First-principles data

Q: What does DFT (PBEsol) give for PdNiGaAl (P4mm)?
A: The elastic constant C13 is 157.2 GPa, the elastic constant C33 is 201.2 GPa, the elastic constant C44 is 86.76 GPa, the Poisson's ratio (Hill average) is 0.360, the longitudinal speed of sound in a polycrystal is 5.379 km/s and the transverse speed of sound in a polycrystal is 2.515 km/s.

Task: estimate the rVV10 result for InGaSSe (P-6m2).
Answer: elastic constant C13 12.85 GPa, elastic constant C33 41.01 GPa, elastic constant C44 8.29 GPa and Poisson's ratio (Hill average) 0.279

Task: estimate the DFT (PBEsol) result for MgHgZnTe$_3$ (P3m1).
Answer: elastic constant C13 28.10 GPa, elastic constant C33 73.90 GPa, elastic constant C44 12.19 GPa, Poisson's ratio (Hill average) 0.341, longitudinal speed of sound in a polycrystal 3.250 km/s and transverse speed of sound in a polycrystal 1.597 km/s

Q: What does GFN1-xTB (tight binding) give for GeSi$_{13}$ (R3m)?
A: The elastic constant C13 is 45.13 GPa, the elastic constant C33 is 159.1 GPa and the elastic constant C44 is 40.83 GPa.

Task: estimate the DFT (PBEsol) result for Mn$_2$IrCoGe$_2$ (P-6m2).
Answer: elastic constant C13 76.72 GPa, elastic constant C33 270.1 GPa, elastic constant C44 29.18 GPa and largest spin moment on one atom 2.637 μB

Q: What does DFT (PBEsol) give for In4AlP4Sb (I-4)?
A: The elastic constant C13 is 51.06 GPa, the elastic constant C33 is 93.76 GPa and the elastic constant C44 is 42.06 GPa.

Task: estimate the DFT-LDA result for HfZrGe$_2$O$_8$ (I-4m2).
Answer: elastic constant C13 151.0 GPa, elastic constant C33 476.0 GPa and elastic constant C44 91.92 GPa

Q: What does DFT (PBEsol) give for LiGaS$_2$ (P-3m1)?
A: The elastic constant C13 is 22.96 GPa, the elastic constant C33 is 103.5 GPa, the elastic constant C44 is 23.55 GPa, the Poisson's ratio (Hill average) is 0.268, the longitudinal speed of sound in a polycrystal is 5.569 km/s and the transverse speed of sound in a polycrystal is 3.135 km/s.

Task: estimate the DFT (PBEsol) result for InAlO$_3$ (R3c).
Answer: elastic constant C13 95.99 GPa, elastic constant C33 255.5 GPa and elastic constant C44 93.91 GPa

Q: What does DFT (PBEsol) give for GaAl$_6$N$_7$ (R3m)?
A: The elastic constant C13 is 82.87 GPa, the elastic constant C33 is 434.3 GPa, the elastic constant C44 is 100.9 GPa, the Poisson's ratio (Hill average) is 0.255 and the Vickers hardness (empirical estimate) is 17.69 GPa.

Experiment gives ScAlO3 (perovskite, Pnma) a longitudinal speed of sound of 10.08 km/s (isotropic aggregate value) and a transverse speed of sound of 5.72 km/s (isotropic aggregate).
Q: What does DFT (PBE) give for ScAlO$_3$ (R3c)?
A: The elastic constant C13 is 90.18 GPa, the elastic constant C33 is 250.1 GPa, the elastic constant C44 is 95.58 GPa, the Poisson's ratio (Hill average) is 0.268, the longitudinal speed of sound in a polycrystal is 8.844 km/s and the transverse speed of sound in a polycrystal is 4.979 km/s.

Task: estimate the DFT (PBEsol) result for Y$_2$ScAlO$_6$ (P-6m2).
Answer: elastic constant C13 126.5 GPa, elastic constant C33 253.0 GPa, elastic constant C44 99.92 GPa, Poisson's ratio (Hill average) 0.305, longitudinal speed of sound in a polycrystal 7.726 km/s and transverse speed of sound in a polycrystal 4.093 km/s